Simulation summary

Calculations on an O vacancy near the interface of amorphous La2O3 on amorphous SiO2 (6.1 Å into the amorphous La2O3 from interface 1, at a site bonded to 4 La) with TASK (remark: one site in one model; includes a wider rearrangement of the stack; not converged with the cell's size; the same calculation in HSE06 missed its lab check) yield an effective Hubbard correlation energy U of the defect at charge 0 of -0.57 eV.
Calculations on Ni(CH2CHCH2)2 adsorbed on Ni/Si-terminated NiSi(111) precovered with 1.7 CH2CHCH2 per nm² (1.16 nm² cell) with rev-vdW-DF2 (remark: this method missed its lab check on clean surfaces; the layer rearranges into a higher form than its reference, and a lower one may exist; it binds differently on the clean surface) yield a change in adsorbate binding energy from the clean surface (positive = weakened, negative = strengthened) of 1.07 eV.
With RPBE on r2SCAN geometries, we obtain for one impact of a neutral 25 eV He atom on bare W(100) slab (normal incidence, impact line 1.21 Å from one top W atom and 1.58 Å from another top W atom, slab at 0 K, at peak force on the projectile) (remark: not checked against measurements; one trajectory, not a mean) an E$_{pot}$ relative to the resting slab plus the isolated projectile of 21.59 eV.
Calculations on SiH3 adsorbed on Si-terminated tetragonal WSi2(112) precovered with 4.8 CH3 per nm² (1.24 nm² cell) with RPBE//rev-vdW-DF2 (remark: the same calculation in rev-vdW-DF2 missed its lab check on clean surfaces) yield a formation energy w.r.t. SiH$_4$(g) + H$_2$(g) of 0.70 eV.
With dielectric-dependent range-separated hybrid r2SCAN, we obtain for substitutional Ru on the B site (Ru_B) in freestanding monolayer h-BN (remark: the conduction band edge is a weakly bound state; such values missed their lab check) a (0/+) defect level below the bottom of the conduction band of 6.04 eV and a (-/0) defect level below the bottom of the conduction band of 2.46 eV.
Calculations on gaseous Cr(CO)4(NCMe) (name: (acetonitrile)tetracarbonylchromium) with ωB97M-V//ωB97X-D3(BJ) (remark: not checked against measurements; the ion may have a lower form) yield an AEA (anion rearranges) of 1.11 eV.
With TASK, we obtain for an interfacial N dangling bond backed by three Ga, with F added, in SiO$_2$ on the polar faces of GaN (at a depth of 1.1 Å in GaN, measured from interface 2 between its N face (000-1) and SiO$_2$) (remark: one site in one model; shallow levels aren't counted; a lower structure may be missing; the passivant doesn't stay bonded at the defect; the defect moves or rebonds away from this site; the carrier is trapped on other atoms nearby) a stable defect charge at E$_F$ − E$_V$ = 0, with E$_V$ that of GaN of 1 e and a stable charge state at the CBM of GaN of -2 e.
With rev-vdW-DF2, we obtain for the reaction 5 Mo(CO)6(g) + 3 SiH3N(CH3)2(g) → Mo5Si3(s) + 3 CH3NCH2(g) + 30 CO(g) + 6 H2(g) (remark: this method missed its lab check, putting depositions too far uphill) a ΔE$_{el}$ for the reaction of 26.19 eV, a ΔG$_{rxn}$ (200 °C, each gas at 1 bar) of 3.32 eV, a ΔG$_{rxn}$ (300 °C, each gas at 1 bar) of -0.95 eV and a ΔG$_{rxn}$ (400 °C, each gas at 1 bar) of -5.18 eV.